Formula & Case & Functional & Remark & ¹¹⁵In hyperfine tensor average (A_xx + A_yy + A_zz)/3 [MHz] & Smallest-magnitude eigenvalue of the In-115 hyperfine matrix [MHz] & ¹¹⁵In A-tensor principal value (middle by absolute value) [MHz] & Principal hyperfine parameter A_ii of ¹¹⁵In (largest in magnitude) [MHz] \\
\hline
low-density amorphous structure of InGaZnO4 at 5.24 grams per cubic centimetre & In atom (neighbours O at 2.11, 2.14, 2.16, 2.17, 2.25 and 2.30 Å; nearest metal Zn at 3.06 Å; 2.96 Å from the defect) at interstitial H (charge 0; as H on metal; nearest metals Zn at 1.8 Å, In at 2.7 Å, In at 3.0 Å, Zn at 3.4 Å and Zn at 3.5 Å) & HSE06 on r2SCAN geometries & a learned potential made the glass; this method's Ga and In couplings were 30 to 70% too small in two measured radicals; the isotropic part lacks core polarization; this form is never the stable one in HSE06 & -34.3 & -33.0 & -33.9 & -36.0 \\